Task: estimate the RPBE ΔSCF on r²SCAN+rVV10 geometries result for a surface Ru atom (bonded to H and 9 Ru, and to C of the adsorbate; 0.1 Å above the adsorbate-free surface's top heavy atom) beside reacted HCOOH (split into CHO2 (on Ru) and H (on Ru)) on bare Ru(0001) (coverage 0.99 per nm²) (remark: other products may be lower).
Answer: Ru 3d5/2 BE (vs. E_F, one-point calibration to experiment) 279.85 eV and Ru 3d5/2 CLS relative to the substrate component -0.15 eV